Simulation summary

Q: What does rev-vdW-DF2 give for the reaction Ru(dmpd)* → Ru* + dmpd* on Ru(0001) (dmpd: 2,4-dimethylpentadienyl) (remark: this method missed its lab check; the barrier may be too low, as DFT didn't follow the whole path)?
A: The transition-state energy relative to the adsorbed reactant is 0.73 eV.

Q: What does optB88-vdW//rev-vdW-DF2 give for O loss from adsorbed MoO₂Cl₂ to give MoOCl₂* and O* on β-Mo₂N(001) with Mo/N termination (remark: the same calculation in rev-vdW-DF2 missed its lab check; it probably has a faster way to split)?
A: The transition-state energy relative to the adsorbed reactant is 1.66 eV and the ETS − E(gas-phase reactant) is -3.80 eV.